DFT results

Task: estimate the r2SCAN result for SnIn3O6 in R-3 (non-spin-polarized).
Answer: theoretical bandgap energy 0.00 eV

Task: estimate the r2SCAN result for La3Si in Pnma.
Answer: bulk modulus 33 GPa

Q: What does HSE06 give for potassium tantalate in Pm-3m (wavelength: 589)?
A: The real part of the complex refractive index at 589 nm from HSE06 bands is 2.11 and the HSE06 birefringence at 589 nm is 0.000.

Task: estimate the r2SCAN+rVV10 result for SnTi2CaO6 in Amm2.
Answer: average volume per atom 12.6 A^3/atom

Q: What does r2SCAN+rVV10 give for anhydrite (calcium sulfate)?
A: The density ρ is 3.02 g/cm^3, the energy relative to competing phases is -272 meV atom⁻¹ and the cohesive energy is 5.23 eV/atom.
As measured, it has a density of 2.963 g/cm³ (anhydrite, calculated from X-ray cell) and a cohesive energy of 2887.8 kJ/mol (298.15 K, enthalpy of atomisation at 298 K).

Task: estimate the HSE06 result for barium hydride chloride in P4/nmm.
Answer: theoretical E_g (direct) 4.53 eV, density ρ 4.12 g/cm^3 and energy relative to competing phases -32 meV atom⁻¹
Experimentally, it has a density of 4.15 g/cm³ (PbFCl type).

Q: What does phonons alone in r2SCAN, at 300 K give for In2Pd2La in P21/m?
A: The electron mean free path λ at 300 K (r2SCAN) is 4.1 nm.

Task: estimate the Boltzmann equation in r2SCAN result for Li2Cd5O5 in Amm2 (temperature: 300) (remark: without scattering by electrons; metallic, and in good metals electrons carry most of the heat; the lattice part leaves out scattering by electrons, so may be too high).
Answer: Tr(κ_L)/3 (r2SCAN, T = 300 K) 3.29 W m⁻¹ K⁻¹, minimum over directions of the lattice thermal conductivity κ_l at 300 K from r2SCAN Boltzmann transport 1.55 W m⁻¹ K⁻¹ and highest-to-lowest directional ratio of lattice thermal conductivity κ_l at 300 K obtained by solving the BTE with r2SCAN force constants 2.77

Q: What does r2SCAN+U give for CaHoV2O6 in P21?
A: The shear modulus μ is 99 GPa and the Young's modulus (Y) is 255 GPa.

Task: estimate the Boltzmann equation in r2SCAN+U, with Ta's mass set to 41.5 result for Ta2Ni2Mg2O9 in P-3c1 (temperature: 300, grain: 50, mass of: Ta, mass: 41.5) (remark: without scattering by spins).
Answer: orientation-averaged phonon thermal conductivity at 300 K from the Boltzmann transport equation using r²SCAN+U and a modified mass for one element 8.27 W m⁻¹ K⁻¹, lattice thermal conductivity along the most conductive direction at 300 K from the Boltzmann transport equation (r2SCAN+U, atomic mass of one element changed) 8.30 W m⁻¹ K⁻¹, smallest principal value of the lattice thermal conductivity tensor at 300 K from the Boltzmann transport equation with r²SCAN+U and a modified mass for one element 8.20 W m⁻¹ K⁻¹, max/min anisotropy of κ_lat at 300 K from the r2SCAN+U phonon BTE with mass substitution on one element 1.01, isotopically pure κ_lat at 300 K (orientational average, phonon BTE, r²SCAN+U, mass substitution on one element) 8.39 W m⁻¹ K⁻¹ and lattice thermal conductivity along the a axis at 300 K from the Boltzmann transport equation using r²SCAN+U, with the mass of one element altered 8.30 W m⁻¹ K⁻¹

Q: What does Boltzmann equation in the hybrid HSE06 give for YSc3O6 in P21/m?
A: The coherence (tunnelling) conductivity normalised to total κ_L at 300 K (HSE06 + BTE) is 10.98 %, the κ_ph anisotropy ratio (max/min, 300 K, HSE06-BTE) is 1.91, the lowest directional lattice thermal conductivity at 300 K from the Boltzmann transport equation with HSE06 is 4.57 W m⁻¹ K⁻¹, the average phonon linewidth-to-frequency ratio at 300 K from the Boltzmann transport equation with HSE06 is 1.89 %, the direction-averaged lattice thermal conductivity κ_lat at 300 K from the HSE06 phonon BTE is 6.34 W m⁻¹ K⁻¹ and the κ_l,avg (HSE06, T = 300 K, grain size 20 nm) is 3.62 W m⁻¹ K⁻¹.

Q: What does r2SCAN give for Pd12HfLa3 in Im-3m?
A: The average volume per atom is 17.8 A^3/atom.

Q: What does PBEsol with the coupling to phonons give for LaAlGe2 in P-3m1?
A: The γ is 7.32 mJ/(mol K²).

Q: What does r2SCAN+rVV10 give for β-AuTi3 (remark: the magnetic order is undecided)?
A: The largest atomic magnetic moment is 0.27 Bohr magnetons, the net magnetization is 0.00 T, the spin polarization ratio at the Fermi energy (absolute value) is 0.00 % and the energy of the lowest non-ferromagnetic order relative to the ferromagnetic state is -3 meV per magnetic atom.

Q: What does AMSET without the carriers' screening of phonons (r2SCAN's bands fitted to HSE06's, with spin-orbit coupling) give for CoScTe in F-43m?
A: The Fröhlich scattering fraction for holes in the impurity-free crystal at 600 K is 96 %, the AMSET p-type PF_best/PF_worst at 600 K and the optimal doping for the best axis is 1.0, the maximum p-type power factor along the best axis at 600 K from AMSET is 36.4 μW/(cm K²), the p-type conductivity at p = 10¹⁹ cm⁻³ and 600 K (AMSET) is 81 S/cm and the μ_p from AMSET at 600 K and 10¹⁹ holes/cm³ is 51 cm2/V·s.

Q: What does r2SCAN give for Zn5Ni5Sr2 in Cmmm?
A: The average volume per atom is 15.9 A^3/atom.

Q: What does r2SCAN+rVV10 give for Cu2CdSiTe2S2 in Fmm2?
A: The lattice thermal conductivity κ_a at 300 K from r2SCAN BTE calculations is 2.61 W m⁻¹ K⁻¹, the b-axis lattice thermal conductivity at 300 K from the Boltzmann transport equation with r2SCAN is 2.59 W m⁻¹ K⁻¹, the phonon thermal conductivity along the c axis at 300 K from r2SCAN Boltzmann transport calculations is 1.95 W m⁻¹ K⁻¹, the Λ at κ_cum/κ_L = 0.5 (r2SCAN phonon BTE, 300 K) is 58.0 nm, the isotopically pure average lattice thermal conductivity at 300 K (r2SCAN, BTE) is 2.41 W m⁻¹ K⁻¹ and the four-phonon scattering fraction for heat-carrying modes at 300 K from the Boltzmann transport equation with r2SCAN is 16.6 %.

Q: What does r2SCAN give for Hf5Te4 in I4/m?
A: The density ρ is 10.69 g/cm^3, the energy relative to competing phases is 27 meV atom⁻¹, the cohesive energy is 5.26 eV/atom and the total DOS at the Fermi energy is 0.58 per eV per atom.

Task: estimate the r2SCAN+rVV10, from the optical spectrum result for Nb3Ta6Te2S3 in P21/m.
Answer: Drude plasma energy ħω_p 1.91 eV

Q: What does r2SCAN+DMFT at 600 K with a fixed double counting give for MnZrSi2 in Immm?
A: The relative resistivity variation (assumed scattering rate 1/τ → 0.1/τ) is 24 %, the thermoelectric power factor S²σ of the paramagnetic phase at 600 K from DMFT is 0.0 μW/(cm K²) and the paramagnetic DMFT electronic thermal conductivity at 600 K is 9.6 W m⁻¹ K⁻¹.

Task: estimate the r2SCAN with independent particles and HSE06's gap, where absorption reaches 1 per μm result for chalcopyrite lithium gallium telluride (gap: HSE06, wavelength: 589, thickness: 500) (remark: by direct transitions alone, 0.15 eV above the indirect gap).
Answer: threshold energy hν for an absorption coefficient of 1 per micron 2.68 eV

Q: What does r2SCAN+rVV10 give for InGeS3 in R-3?
A: The vdW-corrected r2SCAN phonon thermal conductivity κ_ph in the direction of best heat conduction at 300 K is 7.6 W m⁻¹ K⁻¹.

Q: What does r2SCAN give for Zr2Sc3N4 in C2/m (elements: metals)?
A: The lowest energy change on exchanging the positions of two dissimilar atoms is -0.05 eV.

Q: What does HSE06 give for CoSmSrO4 in I4mm?
A: The average volume per atom is 12.1 A^3/atom.

Task: estimate the r2SCAN result for the (0001) facet of Co6LiGe6 in P6/mmm.
Answer: surface energy σ 1.49 J m-2

Task: estimate the r2SCAN result for the (20-1) facet of Ta2NiMg2O8 in C2/m.
Answer: ionization potential 5.55 eV

Task: estimate the HSE06 result for ZnCu2SiSe2S2 in P1.
Answer: magnetic moment per atom 0.00 μB per atom

Q: What does r2SCAN+rVV10 give for the (0001) facet of ZnLi3F6 in R3?
A: The surface energy σ is 0.47 J m-2.

Task: estimate the r2SCAN result for Ni2Fe7 in Fmmm.
Answer: shear modulus μ 73 GPa and Young's modulus (Y) 194 GPa

Q: What does r2SCAN+rVV10 give for HgIn4P4S in Cm?
A: The shear modulus μ is 29 GPa and the Young's modulus (Y) is 76 GPa.

Task: estimate the the Bethe-Salpeter equation for an X-ray absorption spectrum (on r2SCAN's bands) result for antimony trifluoride in Ama2 (remark: at one of F's 2 sites).
Answer: X-ray absorption cross section at the first maximum of the fluorine K edge from the Bethe–Salpeter equation 1.30 Mb

Task: estimate the a calculation of effective masses (r2SCAN on HSE06's structure, without spin-orbit coupling) result for WMg3O6 in P21/c.
Answer: splitting between the top two valence bands at the VBM 0.27 eV